Calculated properties

amorphous In-Ga-Zn-O (In:Ga:Zn = 2:1:2), Zn atom (bonded to 4 O; 1.92 Å from the defect) at an O vacancy (charge +2; the missing O was bonded to 1 In and 3 Zn; nearest metals Zn at 1.9 Å, Zn at 2.4 Å, Zn at 2.4 Å, In at 2.6 Å and Zn at 3.1 Å)
functional: r²SCAN
remark: such values missed their lab check; a learned potential made the glass
⁶⁷Zn quadrupole coupling constant (C_Q): 27.0 MHz
EFG asymmetry parameter η: 0.50

reaction Hf(CH3)(Cp)* → Hf(CH3)* + (Cp)* on Hf/N-terminated HfN(100)
functional: optB88-vdW//rev-vdW-DF2
remark: this method puts whole depositions too far uphill
reaction energy for separately adsorbed reactants and products: 1.14 eV

monoclinic As2Se3, As-site Pd (Pd(As)), 4e position, CN = 3 (Se), average neighbour distance 2.42 Å
functional: G0W0@r²SCAN + r²SCAN+rVV10 relaxation energies
remark: less sure for a partly filled d or f shell; not converged with the cell's size; not checked against measurements
trap level Et − Ev (+/0): 0.44 eV
trap level Et − Ev (0/−): 1.16 eV
trap level Et − Ev (−/3−): 1.85 eV

clean CaO(100), reaction Ca* + ZrCl4(g) → [1 Zr in Ca's place, with 2 Cl adsorbed]* + CaCl2(g) at a top Ca atom (originally bonded to 5 O), periodic surface cell, 1.37 nm² in area
functional: rev-vdW-DF2//r²SCAN+rVV10
remark: not checked against measurements
reaction energy ΔE of the surface conversion: -1.93 eV

monoclinic HfO2 (space group P21/c), O-site N adjacent to O-site S (N(O)–S(O)), charge 0, spin 1/2, on the O site with 4 Hf at a mean 2.20 Å and the O site with 3 Hf at a mean 2.08 Å, about C1 symmetry, nucleus: O with 4 Hf at 2.14 to 2.30 Å, 5.36 Å from the atom with the most spin
functional: HSE
remark: this charge is never the stable one
¹⁷O A_iso: -6.48 MHz
¹⁷O anisotropic HFCC A_aniso (A∥ = A_iso + 2A_aniso): -2.08 MHz
spin-up minus spin-down electron count in the atom's Voronoi cell: 0.016 electrons
l = 0 projected spin population in the atom's PAW sphere: 0.001 electrons
spin-up minus spin-down p occupation in the atom's PAW sphere: 0.010 electrons

CdI2-type HfS2, interstitial K atom (K(i))
functional: HSE
remark: a lower state may be missing; this method missed its lab check
most positive stable charge state: 1 e
lowest charge state that is stable: 0.00 e

hydroxylated rutile SnO2(110), with 4.7 terminal OH and 4.7 bridging OH per nm², ordered monolayer of the aminosilane C12H29NSi (O-H* + R-SiMe2(NMe2) → O-SiMe2R* + HNMe2, R = octyl), molecular coverage 2.33 nm⁻², 1 per periodic cell
functional: rev-vdW-DF2
remark: this kind of calculation missed its lab check; sensitive to the slab's thickness; such changes were mostly too negative
coating-induced work function change Δφ from the vacuum level shift under flat-band conditions: -0.25 eV

diffusion of the pair of substitutional Cl and a vacancy on Al sites along the coincidence interface of Al-terminated θ-CuAl2(001) with O-terminated α-quartz SiO2(0001), matched at 3:5 surface cells, rotated by 15°, SiO2 strained by 3.5% and -0.4%
functional: GGA-PBEsol
remark: the same calculation in r2SCAN missed its lab check; an idealized interface
E_segr vs the same defect in bulk CuAl2 (<0 = bound): -3.02 eV